Computed values

Within ωB97M-V/C-PCM//B3LYP-D4, the aqueous-phase H2O2/NH3 oxidation of the Si–Si bond in a SiF3-SiH3 cluster representing silicon (stepwise oxidation by 1 molar preassociated etchant with 3 added explicit waters) (remark: this method missed its lab check; a deeper minimum may come first, from which it would be higher) is found to have a Gibbs free energy barrier at 25 °C (largest rise from the reactants or any preceding minimum) of 37.7 kJ mol⁻¹ and a decadic logarithm of the Eyring–Polanyi rate per bond in s⁻¹ at 25 °C with the pre-formed etchant complex at 1 mol dm⁻³ of 6.2. Within DFT-HSE06, an As dangling bond (backed by one As, one Ga and one In) with S in place of the As near the interface of Al2O3 on As-terminated In0.5Ga0.5As(001) (1.3 Å into the In0.5Ga0.5As from interface 2, the lower As-terminated (001) face of In0.5Ga0.5As against Al2O3) (remark: one site in one model; this method missed its lab check) is found to have an isotropic As-75 hyperfine coupling constant of the atom with the largest spin density, charge state -1 of 144.3 MHz. Within HISS, the C_i-S_C complex in 4H-SiC (at the h site of C, total magnetic moment 0 μ_B for q = 0 and 1 μ_B for q = -1) (remark: it has rearranged away from the named sites; such values missed their lab check) is found to have a structural relaxation energy of the q = 0 state from the atomic positions of the q = -1 state of 0.58 eV, a Huang–Rhys factor S for relaxation in charge state 0 from the geometry of charge state -1 of 9.3, an accepting-mode phonon energy ħΩ for charge state 0, along the 0/-1 configuration coordinate of 58 meV, an accepting-mode phonon energy ħΩ for charge state -1, along the 0/-1 configuration coordinate of 56 meV and a free-to-bound emission linewidth at 0 K (hole capture in charge state -1) of 0.46 eV. antipolar Pbca-HfO2 with 12.5% of the host cations replaced by lanthanum and 3.12% of the oxygen sites left vacant to compensate (epitaxially strained to the (001) plane of the polar phase at 0% biaxial strain, in its own lowest-energy orientation, single Hf28La4O62 SQS) was studied in HSE06 on r2SCAN+rVV10 geometries (remark: not checked against measurements), where its calculated bandgap energy (counting any defect levels) equals 5.44 eV. Within RPBE, Ni at the coincidence interface of Cu(111) with C-terminated 3C-SiC(-1-1-1) (one solute atom per 0.72 nm², matched at 13:9 surface cells, rotated by 13.9°, SiC strained by -1.4% and -1.4%) (remark: the same calculation in r2SCAN missed its lab check; an idealized interface, with no sites tried inside the SiC; includes a transfer of charge that parted faces wouldn't have) is found to have a ΔW_sep per solute atom (Rice-Wang), solute on the SiC fracture surface, negative for embrittlement of 0.25 eV. An ordered monolayer of the sulfonic acid C12H26O3S (R-SO3H → RSO3* + ½ H2, R = dodecyl) on (111) face of bare gold (3.43 molecules/nm², 1 per cell) was studied in rev-vdW-DF2 (remark: this kind of calculation missed its lab check; such tilts were far too large; without the herringbone reconstruction), where its θ_tilt of the chains (vs surface normal) equals 51 degrees. an interstitial N2 molecule in amorphous In-Ga-Zn oxide (In:Ga:Zn = 10:1:1) was studied in DD-PBE0 (remark: a learned potential made the glass; not checked against measurements; a lower hop is often missed; one hop doesn't show how mobile it is), where its standard deviation across sites next to voids of the minimum single-jump diffusion barrier of N2 (q = 0) equals 0.68 eV. Within PBEsol on r2SCAN geometries, the point defect Cd_Ti in Ti2N in P42/mnm, #136 (remark: not checked against measurements) is found to have a Cd impurity formation energy, referenced to bulk Cd and bulk Ti of 4.16 eV.